Computed values

* Cd3 Se2 Te2 Zn1 in Pm, monoclinic, Cu substituting for Cd (Cu<sub>Cd</sub>) (site 2 of 3), 1 in 12: PET-MAD-S 1.6 (machine-learned potential) substitution energy 1.41 eV
* Co1 Ni4 in C2/m, monoclinic: MACE-MPA-0 (machine-learned potential) formation energy from the elements 0.00 eV atom⁻¹
* SrH2PbO2Br2 in Cm, N substituting for O (2-fold site), 1 in 16: DFT (r2SCAN) (remark: doubtful: the result may have an error that comes from the set-up or the analysis) maximum atom-resolved spin moment 0.268 Bohr magnetons
* Al5 As7 In2 in Cm, monoclinic, Si substituting for Al (Si<sub>Al</sub>) (site 2 of 5), 1 in 15: DFT (r2SCAN) lattice constant a 13.57 Å, b lattice parameter 4.108 Å, c 12.26 Å, average distance from the dopant site to its 4 nearest neighbors 2.404 Å, relative change in volume per atom -0.075 %
* rock-salt CaO, Si substituting for O (Si<sub>O</sub>), 1 in 16: r2SCAN+D3(BJ)-ATM net spin magnetic moment per cell 2 Bohr magnetons, maximum atom-resolved spin moment 0.890 Bohr magnetons
* Ca4InSb in P4/mmm: MS-PBEl (remark: doubtful: it includes the strain energy of another functional's geometry) formation energy from the elements -0.58 eV atom⁻¹
* L12 MnPt<sub>3</sub> in Pm-3m, cubic: PBEsol+DMFT largest persistent d-electron local moment in the paramagnet 3.902 Bohr magnetons, largest instantaneous d-electron local moment 4.017 Bohr magnetons
* ordered Mg<sub>0.625</sub>Zn<sub>0.375</sub>Se in Cmm2, orthorhombic, Bi substituting for Zn (Bi<sub>Zn</sub>) (site 2 of 2), 1 in 6: DFT (PBEsol) net spin magnetic moment per cell 1 Bohr magnetons, maximum atom-resolved spin moment 0.204 Bohr magnetons
* Ga2 Sn1 Te1 (110) in I-42d, tetragonal, 6.5 Å film: r2SCAN+SOC (remark: doubtful: it includes the strain energy of another functional's geometry) surface formation energy 0.52 J m-2
* Bi2 La2 P1 Sc2 (100) in I4/mmm, tetragonal, 7.3 Å film: DFT (r2SCAN) workfunction 3.22 eV
* Bi2 Br1 Cl1 O2 in P4mm, tetragonal, Pb substituting for Bi (Pb<sub>Bi</sub>) (site 2 of 2), 1 in 8: rev-vdW-DF2 substitution energy 1.29 eV
* Al1 Co1 F6 (10-10) in R-3, rhombohedral, 4.3 Å film: HSEsol magnetic moment per atom 0.50 μB/atom
* Cs2In2As2S, (110) film, about 12 Å thick (on the ordered crystal's own axes): HSE12 ionization energy 3.91 eV
* Cr31Sb in I-4m2: MS0 D(E) averaged from about 0.4 eV below to about 0.4 eV above E<sub>F</sub> 0.693 states/eV per atom
* Cl6 K2 Nb1 in P4/mnc, tetragonal, I substituting for Cl (I<sub>Cl</sub>) (1-fold site), 1 in 24: DFT (PBEsol) substitution energy 0.97 eV
* HfPdSi in P21/m, (010) surface, 7.8 Å film: DFT (PBEsol) surface formation energy 2.46 J m-2
* As2 Cs4 Zn1 in R-3m, rhombohedral: DFT (PBEsol) average volume per atom 43.7 Å³/atom
* Au3 In3 Sr1 in Pmmn, orthorhombic: SCAN+rVV10 (remark: doubtful) D(E) averaged from about 0.4 eV below to about 0.4 eV above E<sub>F</sub> 0.361 states/eV per atom
* Mg2HgSe3 in Cc: DFT (r2SCAN) effective mass of electrons 0.18 m₀
* C3 O1 Sc8 Se4 in R-3m, rhombohedral: DFT (PBEsol) D(E) averaged from about 0.4 eV below to about 0.4 eV above E<sub>F</sub> 0.279 states/eV per atom
* Hf1 Pt2, (101) slab, about 13 Å thick ({301} on the underlying tetragonal axes), with Pd for the outermost Pt: hybrid DFT (HSE06) workfunction 4.31 eV
* Fr1 O2 Y1 (11-20) in P6<sub>3</sub>/mmc, hexagonal, 5.3 Å film: hybrid DFT (HSE06) calculated lowest direct bandgap 2.329 eV
* Au5 In4 Ni1 in C2/m, monoclinic: hybrid DFT (HSE06) calculated energy gap 0.00 eV
* TiI2O7 in Cmc21, N substituting for O (site 1 of 4), 1 in 28: DFT (PBEsol) net spin magnetic moment per cell 1 Bohr magnetons, maximum atom-resolved spin moment 0.560 Bohr magnetons